With WC, we obtain for IrCuAl2 in Cmme a computed VBM–CBM gap of 0.00 eV.
With LDA (VWN), we obtain for Y3ScO6 in R-3 a computed VBM–CBM gap of 4.48 eV.
Calculations on K2Cd2STeSe in Cm (-1.5% biaxial strain in the (001) plane) with PBE0 yield a computed VBM–CBM gap of 2.82 eV.
With evGW0@PBEsol, we obtain for CaBaGeS4 in P2_1/m, no. 11 (-3% axial strain along [100] at fixed cross-section) a computed VBM–CBM gap of 4.13 eV.
With HSE06+D3, we obtain for C3I3Sb3 in R-3c, no. 167 (under 3 GPa) a computed VBM–CBM gap of 1.31 eV.
Calculations on NbRh2Co intermetallic in Ama2, no. 40 with GGA-PBEsol yield a computed VBM–CBM gap of 0.00 eV.
With LDA, we obtain for RuTi4Al5 in P4/mmm a computed VBM–CBM gap of 0.00 eV.
With B3LYP, we obtain for Ga4CdAs4Se in Cm, no. 8 (same cell size and shape as CdGa4P4Se) a computed VBM–CBM gap of 2.05 eV.
Calculations on the calcium indium aluminum selenide CaInAlSe4 in I-4, no. 82 ((100) in-plane biaxial strain of +2%) with HSE06 yield a computed VBM–CBM gap of 3.14 eV.
With r²SCAN0, we obtain for CsRbPtH4 in I-4m2 (-1% uniaxial strain along [100]) a computed VBM–CBM gap of 4.44 eV.
With DD-RSH-CAM, we obtain for ordered BBr1.5I1.5 in Pm, no. 6 a computed VBM–CBM gap of 5.65 eV.
With rMS-RPBEl, we obtain for NaSrTiBiO6 in F-43m a computed VBM–CBM gap of 0.92 eV.